Formula  Space group  Case  Functional  Remark  Result  experiment
Ta-Cu compound TaCu₅  No. 12  -  MACE-MPA-0 (machine-learned potential)  -  E_form 0.1 eV per atom  -
Mg-La-Au-Zn compound MgLaAu₂Zn₂  No. 12  -  r²SCAN+SOC  -  electronic DOS in a window of about ±0.2 eV centered on the Fermi energy 0.557 states/eV per atom  -
TiSOCl6  P-1  -3% biaxial strain in the (001) plane, other dimensions held  rev-vdW-DF2  -  calculated VBM–CBM gap 2.2 eV  -
copper vanadium oxide (CuV₂O₆)  No. 2  uniaxial [001] strain of -1%  hybrid DFT (HSE06)  -  mean atomic volume 13 Å³ per atom  -
scandium cobalt fluoride (ScCoF₆)  No. 148  -  DFT (PBEsol)  doubtful: the average over energy may be far from the value at the Fermi level itself, and can even change the other way  electronic DOS in a window of about ±0.2 eV centered on the Fermi energy 0.845 states/eV per atom  -
LiSbO₂  No. 129  -  r²SCAN+D3(BJ)  -  harmonic mean of the directional hole effective masses 0.612 mₑ; median optical excitation energy 4.567 eV  -
Ti-Mo compound Ti₄Mo₃  No. 8  at 5 GPa  hybrid DFT (HSE06)  -  mean atomic volume 16 Å³ per atom  -
ThCu2Sb2  P-3m1  +2.25% biaxial strain in the (0001) plane  OFR2  -  mean atomic volume 24 Å³ per atom  -
Sb₄Se₃  No. 166  -  rev-vdW-DF2  -  B0 41 GPa  -
Hf₇NbC₂N₂  No. 25  -  DFT (r2SCAN)  -  theoretical density 12.46 g/cm^3; mean distance to the closest neighbouring atom 2.229 Å; lattice parameter a 3.263 Å; lattice parameter b 7.594 Å; c-axis lattice parameter 7.496 Å; mean distance d_avg of the 3 nearest atoms from the Nb site 2.210 Å  -
Ti-Zr-Ni compound TiZr₃Ni₄  No. 47  -  PET-OMat-S (machine-learned potential)  -  E_form -0.4 eV per atom  -
Mn-Fe-Al compound MnFe₃Al₂  No. 65  -  PBEsol+DMFT  -  largest long-lived d-shell local moment in the paramagnetic state 2.027 μ_B; highest instantaneous on-site magnetic moment of the d electrons 2.647 μ_B  -
Ca₂TiO₃F₂  No. 129  with the lattice vectors of Sr₂TiO₃F₂  DFT (PBEsol)  -  CBM effective mass 0.85 mₑ  -
Pd-Cu compound PdCu₄  No. 84  -  hybrid DFT (HSE06)  -  electronic DOS in a window of about ±0.4 eV centered on the Fermi energy 0.224 states/eV per atom  -
Sc-Hf-Zr-Zn compound Sc₂HfZr₃Zn₆  No. 107  (001) plane strained biaxially by -1%  r²SCAN+SOC  -  electronic DOS in a window of about ±0.4 eV centered on the Fermi energy 0.663 states/eV per atom  -
titanium tantalum niobium carbide (Ti₂TaNbC₃)  No. 8  -  PET-OMat-S (machine-learned potential)  -  E_form -0.8 eV per atom  -
hafnium zirconium titanium selenide (HfZrTi₂Se₈)  -  nanosheet, +1% in-plane uniaxial strain perpendicular to the shortest lattice vector  N12-SX  -  ionization energy 5.7 eV  -
AuAg2Sn2  Pmma  -  DFT (r2SCAN)  -  theoretical density 9.795 g/cm^3; mean distance to the closest neighbouring atom 2.832 Å; lattice parameter a 5.642 Å; lattice parameter b 4.571 Å; c-axis lattice parameter 8.548 Å; d_avg (Ag site to first-shell neighbours) 2.973 Å  -
silver gallium selenide (AgGaSe₂)  No. 40  -  DFT (r2SCAN)  -  theoretical density 5.537 g/cm^3; mean distance to the closest neighbouring atom 2.447 Å; lattice parameter a 8.360 Å; lattice parameter b 8.448 Å; c-axis lattice parameter 11.40 Å  AgGaSe2 (chalcopyrite, I-42d): density 5.84 g/cm³ (X-ray)
CsVAs₂O₇  No. 5  -  DFT (r2SCAN)  doubtful  harmonic mean of the directional hole effective masses 4.641 mₑ  -
Sc₂GeI₂  No. 166  -  r²SCAN+D3(BJ)  -  mean atomic volume 28 Å³ per atom  -
Mn-Co-Pt-Au compound MnCoPtAu₆  No. 8  -  DFT (LDA)  doubtful: it includes the strain energy of another functional's geometry  E_form 0.1 eV per atom  -
Ag₂Sb₂MnSe₆  No. 5  C2 ordering, 67% unlike pairs  hybrid DFT (HSE06)  doubtful: it includes the strain energy of another functional's geometry  relative energy E_rel (reference: C2/m ordering) 7.819 meV atom⁻¹  -
magnesium carbide (Mg₂C₃)  No. 12  -  BLYP  -  calculated VBM–CBM gap 1.5 eV  -
TiSSe  No. 24  uniaxial [010] strain of +1%  DFT (r2SCAN)  -  harmonic mean of the directional hole effective masses 1.010 mₑ; total energy per atom referenced to zero strain 0.034 meV atom⁻¹; uniaxial stress (tension positive) 0.153 GPa  -
Fe-Rh-Pt compound FeRhPt₄  No. 38  -  mBEEF  doubtful: it includes the strain energy of another functional's geometry  E_form -0.1 eV per atom  -
blue gold (AuIn₂)  -  +5.4% [001]/[110] shear strain  DFT (PBEsol)  doubtful  total energy per atom referenced to zero strain 4.386 meV atom⁻¹  -
yttrium cobalt oxide (Y₃CoO)  No. 127  -  PET-OMat-S (machine-learned potential)  -  B0 73 GPa  -
La₅P₄S  No. 71  -  DFT (PBEsol)  -  mean atomic volume 26 Å³ per atom  -
RhPdNi2Si2  P4mm  -  PET-OMat-S (machine-learned potential)  -  elastic stiffness coefficient c44 90.50 GPa; ν (Hill average) 0.321; longitudinal sound velocity vl (polycrystalline) 6.003 km s⁻¹; shear sound speed (polycrystalline) 3.084 km s⁻¹; ΘD (elastic) 442.3 K  -
cadmium mercury zinc sulfide (CdHgZnS₃)  No. 156  -  MACE-MPA-0 (machine-learned potential)  -  mean atomic volume 24 Å³ per atom  -
C2H12Ga2N2  P21/c  -  MVS  doubtful  harmonic mean of the directional hole effective masses 2.420 mₑ  -